DFT (r2SCAN) run on AgCu2RuF8 (space group P-1) finished: electron density-of-states effective mass = 2.8 m_0, N_C (300 K) = 1.2e+20 cm^-3, spacing of the two lowest conduction bands in the spin channel of the CBM = 0.19 eV, opposite-spin CB edge relative to the overall CB minimum = 1.79 eV, hole eff. mass = 2.7 m_0, density-of-states mass m_d* for holes = 3.0 m_0
r2SCAN+rVV10 run on FrAcS₂ (space group R3̄m) finished: electron density-of-states effective mass = 1.2 m_0, N_C (300 K) = 3.5e+19 cm^-3, energy separation to the next conduction band = 2.14 eV, hole eff. mass = 1.6 m_0, density-of-states mass m_d* for holes = 5.5 m_0, effective valence band density of states (300 K) = 3.2e+20 cm^-3
DFT (r2SCAN) run on Ba₂PaVO₆ (space group Fm3̄m) finished: electron density-of-states effective mass = 3.3 m_0, N_C (300 K) = 1.5e+20 cm^-3, spacing of the two lowest conduction bands in the spin channel of the CBM = 0.85 eV, hole eff. mass = 43 m_0, density-of-states mass m_d* for holes = 32 m_0, effective valence band density of states (300 K) = 4.6e+21 cm^-3
r2SCAN+U run on KFe2O4(O2) (space group P-1) finished: electron density-of-states effective mass = 7.5 m_0, N_C (300 K) = 5.1e+20 cm^-3, spacing of the two lowest conduction bands in the spin channel of the CBM = 0.04 eV, hole eff. mass = 9.6 m_0, density-of-states mass m_d* for holes = 12 m_0, effective valence band density of states (300 K) = 1.1e+21 cm^-3
DFT (r2SCAN) run on Cs₂CaH₄ (space group I4/mmm) finished: electron density-of-states effective mass = 2.4 m_0, N_C (300 K) = 9e+19 cm^-3, energy separation to the next conduction band = 0.81 eV, hole eff. mass = 1.4 m_0, density-of-states mass m_d* for holes = 3.7 m_0, effective valence band density of states (300 K) = 1.8e+20 cm^-3
DFT (r2SCAN) run on CaLaGaO₄ (space group Pnma) finished: electron density-of-states effective mass = 0.49 m_0, N_C (300 K) = 8.5e+18 cm^-3, energy separation to the next conduction band = 0.96 eV, hole eff. mass = 4.2 m_0, density-of-states mass m_d* for holes = 6.4 m_0, effective valence band density of states (300 K) = 4e+20 cm^-3
r2SCAN+rVV10 run on Rb2Sn2(NH3) (space group P21/c) finished: electron density-of-states effective mass = 0.63 m_0, N_C (300 K) = 1.3e+19 cm^-3, energy separation to the next conduction band = 0.00 eV, hole eff. mass = 2.0 m_0, density-of-states mass m_d* for holes = 3.8 m_0, effective valence band density of states (300 K) = 1.9e+20 cm^-3
r2SCAN+rVV10 run on K₆Br₅Cl (space group C2/m) finished: electron density-of-states effective mass = 0.39 m_0, N_C (300 K) = 6.1e+18 cm^-3, energy separation to the next conduction band = 1.89 eV, hole eff. mass = 3.5 m_0, density-of-states mass m_d* for holes = 5.8 m_0, effective valence band density of states (300 K) = 3.5e+20 cm^-3
DFT (r2SCAN) run on Ra₄Cu₂Sc₂O₉ (space group Fmmm) finished: electron density-of-states effective mass = 13 m_0, N_C (300 K) = 1.2e+21 cm^-3, spacing of the two lowest conduction bands in the spin channel of the CBM = 0.00 eV, hole eff. mass = 2.7 m_0, density-of-states mass m_d* for holes = 5.1 m_0, effective valence band density of states (300 K) = 2.9e+20 cm^-3
DFT (r2SCAN) run on LiCeCuS₃ (space group P2₁/m) finished: electron density-of-states effective mass = 36 m_0, N_C (300 K) = 5.4e+21 cm^-3, energy separation to the next conduction band = 0.00 eV, hole eff. mass = 1.9 m_0, density-of-states mass m_d* for holes = 2.3 m_0, effective valence band density of states (300 K) = 8.5e+19 cm^-3
r2SCAN+rVV10 run on C₁₃H₁₀NO₂P (space group C2) finished: electron density-of-states effective mass = 10 m_0, N_C (300 K) = 8.4e+20 cm^-3, energy separation to the next conduction band = 0.35 eV, hole eff. mass = 8.6 m_0, density-of-states mass m_d* for holes = 11 m_0, effective valence band density of states (300 K) = 8.7e+20 cm^-3
DFT (r2SCAN) run on YCu₂ScO₄ (space group P3̄m1) finished: electron density-of-states effective mass = 2.4 m_0, N_C (300 K) = 9.4e+19 cm^-3, energy separation to the next conduction band = 0.55 eV, hole eff. mass = 3.4 m_0, density-of-states mass m_d* for holes = 16 m_0, effective valence band density of states (300 K) = 1.5e+21 cm^-3